First-principles data

According to vdW-DF3-opt2, ScIrAu₂ [No. 123] has a density of states within about 0.4 eV of the Fermi level of 0.191 states/eV per atom.
According to SevenNet-0+D3(BJ) (machine-learned potential), MgZnAl₄O₈ [No. 38] has an energy of formation of -2.80 eV per atom.
According to HSEsol, a neutral zirconium vacancy defect (v_Zr) in Zr₄Ru₇Ge₆ [No. 229] (34-atom host supercell) has a density of states within about 0.4 eV of the Fermi level of 0.442 states/eV per atom.
At the DFT-r2SCAN level, the CsHIF₇ (010) surface [No. 2] (15.5 Å slab) shows a computed smallest direct gap of 5.288 eV.